DFT results

PBE gives neutral P on the N site (PN) in Al$_{6}$PN$_{2}$As$_{3}$ (P31m) (36-atom cell, from the pure elements) a defect formation enthalpy ΔH$_{f}$ of 0.38 eV.
r2SCAN predicts that Ti$_{9}$WGe$_{6}$ (Amm2) has a density of states N(E) averaged over approximately E$_{F}$ ± 0.4 eV of 0.723 states/eV per atom.